First-principles data

| crystal | symmetry | functional | result |
|---|---|---|---|
| Sr<sub>2</sub>Mn<sub>3</sub>As<sub>2</sub>O<sub>2</sub> | No. 139 | r2SCAN meta-GGA | mean Bader basin volume (Sr) 17.1 Å³; mean Bader basin volume (Mn) 13.0 Å³; mean Bader basin volume (As) 29.2 Å³; mean Bader basin volume (O) 13.7 Å³ |
| LaPd<sub>4</sub>Al<sub>8</sub> | No. 139 | r2SCAN meta-GGA | states at the Fermi level per eV per atom of its element (La 5d) 0.69; states at the Fermi level per eV per atom of its element (La 4f) 0.070; states at the Fermi level per eV per atom of its element (Pd 4d) 0.22; states at the Fermi level per eV per atom of its element (Al 3p) 0.21 |
| Sc<sub>4</sub>MgSb<sub>5</sub> | No. 71 | r2SCAN+rVV10 | resistivity times mean free path along worst axis 59.5 ×10⁻¹⁶ Ω m² |
| Zr<sub>4</sub>BTe<sub>4</sub> | No. 12 | r2SCAN meta-GGA | states at Fermi level with spin-orbit coupling 0.28 per eV per atom |